DFT results

Within HSE06 hybrid DFT, La,H-codoped polar orthorhombic Hf0.5Zr0.5O2 (Pca2₁) with La on 6.25% of cation sites and H on 3.12% of anion sites (no applied stress, random alloy modelled by one Hf15Zr15La2O62H2 SQS, single-domain, axis convention: 1 the longest axis, 3 parallel to P on the fluorite-referenced branch) (remark: not checked against measurements) is found to have a piezoelectric constant e33 of -1.36 C/m², a piezoelectric constant e31 of -1.94 C/m², a piezoelectric constant e32 of -1.54 C/m², a piezoelectric constant e15 of -0.34 C/m² and a piezoelectric constant e24 of 0.50 C/m².
La,H-codoped polar orthorhombic ZrO2 (Pca2₁) with La on 3.12% of cation sites and H on 1.56% of anion sites (no applied stress, random alloy modelled by one Zr31LaO63H SQS, single-domain, axis convention: 1 the longest axis, 3 parallel to P on the fluorite-referenced branch) was studied in r²SCAN+rVV10 (remark: not checked against measurements), where its piezoelectric constant e33 equals -1.66 C/m², its piezoelectric constant e31 equals -1.69 C/m², its piezoelectric constant e32 equals -1.86 C/m², its piezoelectric constant e15 equals -0.26 C/m² and its piezoelectric constant e24 equals 0.68 C/m².
Within DFT (PBEsol), aluminum- and titanium-doped Pca2_1 Hf0.5Zr0.5O2 with the two dopants on 6.25% and 3.12% of the cation sites respectively and 1.56% of the O sites vacant for charge compensation (no applied stress, random alloy modelled by one Zr15Hf14Al2TiO63 SQS, single-domain, axis convention: 1 the longest axis, 3 parallel to P on the fluorite-referenced branch) (remark: not checked against measurements) is found to have a piezoelectric constant e33 of -1.38 C/m², a piezoelectric constant e31 of -1.66 C/m², a piezoelectric constant e32 of -1.59 C/m², a piezoelectric constant e15 of -0.26 C/m² and a piezoelectric constant e24 of 0.97 C/m².
wurtzite ZnO:Y with 12.5% cation-site substitution and 6.25% of cation sites vacant for charge compensation (zero stress, single Zn39Y6O48 SQS, monodomain state) was studied in r²SCAN+rVV10 (remark: not checked against measurements), where its piezoelectric constant e33 equals 1.53 C/m², its piezoelectric constant e31 equals -0.36 C/m², its piezoelectric constant e15 equals -0.44 C/m² and its piezoelectric modulus e31,f of a laterally clamped film equals -1.10 C/m².